Simulation summary

## LiSbSe2 in No. 129
revPBE+D3(BJ) results
remark: doubtful: it includes the strain energy of another functional's geometry
E_form: -0.63 eV per atom

## In2AlP2As in No. 44
DFT-r2SCAN results
remark: doubtful: it includes the strain energy of another functional's geometry
E_form: -0.48 eV per atom

## Ti3Pt3Ge2Si in I-4m2
DFT-PBE results
E_form: -0.88 eV per atom

## rhombohedral bismuth selenide
PBE+D3(BJ) results
E_form: -0.40 eV per atom
experiment: formation enthalpy = -140.2 kJ/mol

## ordered PbS0.2Se0.4Te0.4 in No. 160
RPBE results
remark: doubtful: it includes the strain energy of another functional's geometry
E_form: -0.45 eV per atom

## Ta3WS8, free-standing 2D crystal
DFT-PBE results
E_form: -1.00 eV per atom

## ordered Hf0.5Ti1.5N in No. 38
DFT-r2SCAN results
E_form: -1.44 eV per atom

## WAlN2 in No. 156
MACE-MPA-0 (machine-learned potential) results
E_form: -0.69 eV per atom